| compound | space group | functional | remark | ω_max(Γ) [cm-1] |
|---|---|---|---|---|
| VZrCN | R3m | DFT-r2SCAN | without LO-TO splitting | 663 |
| lithium hexafluoroantimonate(V) (LiSbF₆) | Fm3̄m | DFT-PBEsol | without LO-TO splitting | 635 |